Calculated properties

compound & symmetry & system & theory & remark & result \\
\hline
AgNiPb₄ & P4/mmm, tetragonal & - & MACE-MPA-0 (machine-learned potential) & - & volume 26.8 Å3/atom \\
O1-nickel(IV) oxide & P$\bar{3}$m1 & under +1.5% shear between [11$\bar{2}$0] and [0001] & r2SCAN+D3(BJ) & - & softest optical mode frequency at q = 0 (negative if unstable) 532.2 cm⁻¹ \\
AgCdAsS$_4$ & I$\bar{4}$ & - & MACE-MPA-0 (machine-learned potential) & - & softest optical mode frequency at q = 0 (negative if unstable) 40.62 cm⁻¹ \\
FeAlH$_6$ & R$\bar{3}$ & - & RPA@PBEsol & doubtful: it includes the strain energy of another functional's geometry & heat of formation 0.26 eV/atom \\